Computed values

Compound & Space group & Case & Theory & Remark & Result \\
\hline
tetragonal ordered ZnS0.8Te0.2 & I-4m2 & (100)-oriented surface, film thickness 7.8 Å & r²SCAN & - & mean nearest-neighbour (NN) spacing 2.315 Å; slab thickness between the outermost nuclei 6.906 Å; min. internuclear distance 2.267 Å \\
CSiO4 & I41md & Ga substituting for C, 12.5% Ga & r²SCAN & - & net spin magnetisation per cell 1 Bohr magnetons; highest spin moment of any atom 0.382 Bohr magnetons \\
tetragonal Co4Fe & I4/mmm & - & revPBE & - & density of electronic states g(E) within roughly 0.2 eV on either side of the Fermi level 0.892 states/eV per atom; spin polarization near the Fermi level -63.20 %; highest spin moment of any atom 2.562 Bohr magnetons \\
orthorhombic Ni3Pd2 & Immm & - & MACE-MPA-0 (machine-learned potential) & without LO-TO splitting & highest optical phonon frequency at Γ 226 cm-1 \\